First-principles data

gaseous IrO2Br2, name: dibromodioxoiridium; CCSD(T)//ωB97X-D3(BJ) (remark: not checked against measurements); IP_ad: 9.27 eV; EA_v: 2.90 eV; electron affinity E(optimized neutral) − E(optimized anion): 4.59 eV
gaseous NiI, name: nickel monoiodide; ωB97M-V//ωB97X-D3(BJ) (remark: not checked against measurements; the double hybrid and the other functionals disagree; includes a large, rough spin-orbit shift; a ground state's spin is unsure); IP_ad: 8.59 eV
gaseous Cr(CO)5, name: pentacarbonylchromium; r2SCAN-D4//ωB97X-D3(BJ) (remark: a ground state's spin is unsure); IP_ad: 8.37 eV
gaseous RhFCl, name: chlorofluororhodium; B2GP-PLYP-D3(BJ)//ωB97X-D3(BJ) (remark: not checked against measurements; a ground state's spin is unsure); IP_ad: 10.44 eV
gaseous CrO2Br2, name: dibromodioxochromium; CCSD(T)//ωB97X-D3(BJ) (remark: not checked against measurements; a large triples correction; spin-contaminated); adiabatic IP (cation undergoes rearrangement): 11.32 eV; electron affinity E(optimized neutral) − E(optimized anion): 3.66 eV; vertical photodetachment energy of the anion: 3.81 eV
gaseous RhF4, name: rhodium tetrafluoride; CCSD(T)//ωB97X-D3(BJ) (remark: not checked against measurements; a ground state's spin is unsure); IP_ad: 12.35 eV
gaseous c-C3H6, name: cyclopropane; r2SCAN-D4//ωB97X-D3(BJ); IP_ad: 9.53 eV
gaseous Hf(OMe)3(OH2), name: aquatrimethoxohafnium; ωB97M-V//ωB97X-D3(BJ) (remark: not checked against measurements); IP_ad: 4.39 eV